Computed values

With ωB97M-V//ωB97X-D3(BJ), we obtain for the gas-phase dissociation PtMe3⁺ → PtMe2 + CH3⁺ (remark: not checked against measurements) a ΔE of dissociation at 0 K of 4.46 eV.
Calculations on the gas-phase reaction ScFCl2⁻ → ScFCl + Cl⁻ with ωB97M-V//ωB97X-D3(BJ) (remark: not checked against measurements) yield a ΔE of dissociation at 0 K of 3.19 eV.
Calculations on the gas-phase dissociation NHEt⁺ (rearranged) → NEt + H⁺ (parent molecule: ethylaminyl radical) with ωB97M-V//ωB97X-D3(BJ) (remark: not checked against measurements) yield a ΔE of dissociation at 0 K of 11.80 eV.
Calculations on the gas-phase dissociation BH2(CO)⁻ → BH2⁻ + CO with ωB97M-V//ωB97X-D3(BJ) (remark: not checked against measurements; a ground state's spin is unsure) yield a ΔE of dissociation at 0 K of 3.13 eV.